DFT results

SrGaAlSe4 (No. 125)
functional: r2SCAN
hole effective mass (harmonic mean over directions): 0.738 mₑ

Zn4STe3 (No. 8)
functional: PBEsol
hole effective mass (harmonic mean over directions): 0.199 mₑ
polycrystalline shear modulus in the Voigt-Reuss-Hill approximation: 25.94 GPa
Young's modulus (Voigt–Reuss–Hill average): 67.25 GPa
Hill-averaged Poisson ratio: 0.296
polycrystalline P-wave velocity: 4.038 km s⁻¹

TiSi4C5 (No. 156)
functional: PBEsol
hole effective mass (harmonic mean over directions): 0.744 mₑ
polycrystalline shear modulus in the Voigt-Reuss-Hill approximation: 89.70 GPa
Young's modulus (Voigt–Reuss–Hill average): 235.3 GPa
elastic stiffness coefficient c11: 432.7 GPa
elastic stiffness coefficient c12: 112.8 GPa

HfV2WO10 (No. 75)
functional: PBEsol
remark: doubtful
hole effective mass (harmonic mean over directions): 0.584 mₑ

Ag2CdSiSSe3 (Cm)
functional: LDA
remark: doubtful: the gap is so narrow that the bands may be inverted
hole effective mass (harmonic mean over directions): 0.672 mₑ

Ca2GeO4 (No. 55)
functional: vdW-DF3-opt1
hole effective mass (harmonic mean over directions): 1.909 mₑ

Be2Sn2PAs3 (No. 5)
functional: rMS-RPBEl
hole effective mass (harmonic mean over directions): 0.182 mₑ

InGaV2O8 (No. 12)
functional: HSE06
remark: doubtful
hole effective mass (harmonic mean over directions): 1.859 mₑ